{"compound": "(11-20) Fe3Co5 surface", "space_group": "P3m1", "system": "6.1 Å film", "method": "hybrid DFT (HSE06)", "remark": "doubtful: the cells may differ in a second way, such as a distortion that only some of them made, so their differences needn't come from the stated change", "magnetic moment per atom [μ_B/atom]": 2.30}
{"compound": "(110) WMn2Si surface", "space_group": "Fm-3m", "system": "4.1 Å film", "method": "WC", "magnetic moment per atom [μ_B/atom]": 0.58}